Calculated properties

| Formula | Space group | Case | Theory | Remark | Result |
|---|---|---|---|---|---|
| sinoite (disilicon dinitride oxide) | - | hydrogen–vacancy defect pair (H_i–V_N), charge -2, C1 symmetry, atom: the defect's H, with 1 Si as neighbours | DFT-r2SCAN | - | on-site force constant (stiffest axis, with all other atoms held) 11.6 eV/Å²; on-site force constant (middle axis, with all other atoms held) 3.92 eV/Å²; on-site force constant (softest axis, with all other atoms held) 3.08 eV/Å²; harmonic zero-point energy with H less that with D 66 meV |
| diamond cubic elemental silicon | - | substitutional nitrogen (N_Si), charge +1, Td symmetry, atom: the defect's N, with 4 Si as neighbours | DFT-r2SCAN | - | on-site force constant (stiffest axis, with all other atoms held) 9.15 eV/Å²; on-site force constant (middle axis, with all other atoms held) 9.13 eV/Å²; on-site force constant (softest axis, with all other atoms held) 8.80 eV/Å² |
| 2H-moly disulfide | P6_3/mmc | vacancy–carbon defect pair (V_S–C_S), 2H polytype, at the measured lattice, charge -2, C3v symmetry, atom: the defect's C, with 3 Mo as neighbours | DFT-r2SCAN | - | on-site force constant (stiffest axis, with all other atoms held) 20.8 eV/Å²; on-site force constant (middle axis, with all other atoms held) 20.4 eV/Å²; on-site force constant (softest axis, with all other atoms held) 9.22 eV/Å² |
| monoclinic gallium sesquioxide | - | vacancy–nitrogen defect pair (V_Ga–N_O), charge +4, at a 4-fold site of Ga and a 4-fold site of O, C1 but nearly Cs symmetry, atom: the defect's N, with 3 O as neighbours | DFT-r2SCAN | - | on-site force constant (stiffest axis, with all other atoms held) 74.5 eV/Å²; on-site force constant (middle axis, with all other atoms held) 70.2 eV/Å²; on-site force constant (softest axis, with all other atoms held) 23.9 eV/Å² |
| hafnium zirconate (HfZrO4) | Pc | hydrogen–strontium defect pair (H_i–Sr_Hf), polar orthorhombic phase, Hf and Zr in alternate (001) planes, charge -3, C1 symmetry, atom: the defect's H, with 1 Zr, 1 Hf, 4 O and 1 Sr as neighbours | DFT-r2SCAN | - | on-site force constant (stiffest axis, with all other atoms held) 7.90 eV/Å²; on-site force constant (middle axis, with all other atoms held) 5.56 eV/Å²; on-site force constant (softest axis, with all other atoms held) 4.46 eV/Å²; harmonic zero-point energy with H less that with D 68 meV |
| 4H-carborundum | - | chlorine on the carbon site (Cl_C), 4H polytype, charge -1, Cs symmetry, atom: the defect's Cl, with 4 Si as neighbours | DFT-r2SCAN | - | on-site force constant (stiffest axis, with all other atoms held) 11.8 eV/Å²; on-site force constant (middle axis, with all other atoms held) 11.1 eV/Å²; on-site force constant (softest axis, with all other atoms held) 7.11 eV/Å² |
| monoclinic HfO2 | P21/c | Mg on Hf's site next to interstitial H, charge -1, C1 symmetry, atom: the defect's H, with 1 O, 1 Mg and 1 Hf as neighbours | DFT-r2SCAN | - | on-site force constant (stiffest axis, with all other atoms held) 35.0 eV/Å²; on-site force constant (middle axis, with all other atoms held) 4.97 eV/Å²; on-site force constant (softest axis, with all other atoms held) 2.10 eV/Å²; harmonic zero-point energy with H less that with D 88 meV |
| wurtzite gallium mononitride | P6_3mc | oxygen–beryllium defect pair (O_N–Be_Ga), charge 0, C3v symmetry, atom: the defect's O, with 3 Ga and 1 Be as neighbours | DFT-r2SCAN | - | on-site force constant (stiffest axis, with all other atoms held) 15.1 eV/Å²; on-site force constant (middle axis, with all other atoms held) 15.0 eV/Å²; on-site force constant (softest axis, with all other atoms held) 6.32 eV/Å² |
| beta-trisilicon tetranitride | - | nitrogen-on-silicon antisite (N_Si), charge 0, C1 symmetry, atom: the defect's N, with 3 N as neighbours | DFT-r2SCAN | further local modes may be missing | on-site force constant (stiffest axis, with all other atoms held) 29.2 eV/Å²; on-site force constant (middle axis, with all other atoms held) 26.9 eV/Å²; on-site force constant (softest axis, with all other atoms held) 12.8 eV/Å² |
| α-quartz silicon(IV) oxide | P3_221 | oxygen–hydrogen defect pair (O_i–H_i), charge 0, C1 symmetry, atom: the defect's H, with 1 O as neighbours | DFT-r2SCAN | - | on-site force constant (stiffest axis, with all other atoms held) 43.7 eV/Å²; on-site force constant (middle axis, with all other atoms held) 3.53 eV/Å²; on-site force constant (softest axis, with all other atoms held) 2.00 eV/Å²; harmonic zero-point energy with H less that with D 90 meV |
| zinc blende gallium monophosphide | - | zinc–oxygen defect pair (Zn_Ga–O_P), charge 0, C3v symmetry, atom: the defect's O, with 3 Ga as neighbours | DFT-r2SCAN | - | on-site force constant (stiffest axis, with all other atoms held) 9.33 eV/Å²; on-site force constant (middle axis, with all other atoms held) 9.28 eV/Å²; on-site force constant (softest axis, with all other atoms held) 4.02 eV/Å² |
| zinc-blende CdTe | F-43m | interstitial H, charge +1, C3v symmetry, atom: the defect's H, with 1 Te as neighbours | DFT-r2SCAN | - | on-site force constant (stiffest axis, with all other atoms held) 14.8 eV/Å²; on-site force constant (middle axis, with all other atoms held) 0.36 eV/Å²; on-site force constant (softest axis, with all other atoms held) 0.35 eV/Å²; harmonic zero-point energy with H less that with D 47 meV |
| α-aluminum(III) oxide | R-3c | nitrogen–germanium defect pair (N_O–Ge_Al), charge 0, C1 symmetry, atom: the defect's N, with 1 Ge and 3 Al as neighbours | DFT-r2SCAN | - | on-site force constant (stiffest axis, with all other atoms held) 40.0 eV/Å²; on-site force constant (middle axis, with all other atoms held) 28.5 eV/Å²; on-site force constant (softest axis, with all other atoms held) 15.6 eV/Å² |
| indium gallium zinc oxide (InGaZnO4) | P2/m | oxygen–tin defect pair (O_i–Sn_In), Ga and Zn ordered in rows, charge +1, C1 symmetry, atom: the defect's O, with 1 O, 1 Ga and 1 In as neighbours | DFT-r2SCAN | the structure may be metastable in r2SCAN | on-site force constant (stiffest axis, with all other atoms held) 30.7 eV/Å²; on-site force constant (middle axis, with all other atoms held) 20.2 eV/Å²; on-site force constant (softest axis, with all other atoms held) 2.30 eV/Å² |
| cubic diamond (carbon) | - | sulfur–nitrogen defect pair (S_C–N_C), charge +1, C3v symmetry, atom: the defect's N, with 3 C as neighbours | DFT-r2SCAN | - | on-site force constant (stiffest axis, with all other atoms held) 53.8 eV/Å²; on-site force constant (middle axis, with all other atoms held) 51.8 eV/Å²; on-site force constant (softest axis, with all other atoms held) 29.9 eV/Å² |